Simulation summary

1. Ga4N2PAs (P3m1, no. 156), P3m1 order with 10% unlike pairs: HSE06 (remark: doubtful: it includes the strain energy of another functional's geometry) formation energy per atom -0.21 eV/atom
2. Hf2Ti2In (Pmmm): r2SCAN cell length a 3.207 Å, lattice parameter b 4.058 Å, unit-cell parameter c 15.47 Å, density ρ 9.365 g/cc, average nearest-neighbor distance 2.964 Å, min. Hf–1NN distance 2.927 Å